First-principles data

crystal; symmetry; functional; remark; mixing energy relative to TiW3 and TiTa3 in the Immm structure [meV per atom]
TiTa2W; C2; optB86b-vdW; doubtful: it includes the strain energy of another functional's geometry; -33.85